First-principles data

According to phonons alone in r2SCAN, at 300 K, MgZr$_{2}$H$_{6}$ in P$\bar{3}$m1 (spin-orbit: if heavy) has a phonon-limited electrical resistivity at 300 K (r2SCAN, including any spin-orbit correction) of 25.16 uOhm cm and an electron mean free path λ at 300 K (r2SCAN, with any SOC correction) of 13.2 nm.